Calculated properties

| Formula | Space group | Functional | Incompressibility [GPa] |
|---|---|---|---|
| Mg$_8$RuSn$_2$ | Immm, orthorhombic | r2SCAN meta-GGA | 49 |